Simulation summary

Q: What does r2SCAN+rVV10 give for a neutral Sb atom on N's site in clean (0001) face of AlN in the (2×2) aluminum-adatom phase (1.00 nm² supercell)?
A: The Hirshfeld charge of the Sb atom (in the sixth atomic layer) is -0.10 e.